{"formula": "2H-MoS2 (P63/mmc) with 6.25% of the S atoms replaced by F (2.3×10²¹ cm⁻³)", "case": "bulk layered crystal, periodic array of neutral dopants, at the undoped r2SCAN+rVV10 lattice, site symmetry m", "xc": "r2SCAN+rVV10", "remark": "not checked against measurements; another form is close in energy, and other methods may prefer it", "mean linear lattice strain if the cell were freed [%]": -0.277, "lattice strain along c if the cell were freed [%]": -0.358, "lattice strain perpendicular to c if the cell were freed [%]": -0.236, "linear lattice strain per dopant density [Å³]": -1.20, "calculated change in the band gap from the dopants' lattice strain alone [eV]": -0.015}
{"formula": "amorphous InGaZnO4 of low density (5.24 g/cm³)", "case": "O atom (bonded to 2 In and 1 Ga; 3.48 Å from the defect) at interstitial H (charge -1; as a hydroxyl; nearest metals Zn at 2.6 Å, In at 2.7 Å, Ga at 3.4 Å, Ga at 3.5 Å and Zn at 3.6 Å)", "xc": "r²SCAN", "remark": "such values missed their lab check; a learned potential made the glass; metals trap two of the electrons, and in HSE06 such forms are almost never as stable as charge +1; includes a lasting rearrangement of the glass", "quadrupole coupling C_Q of ¹⁷O [MHz]": 3.76, "field-gradient asymmetry η": 0.53}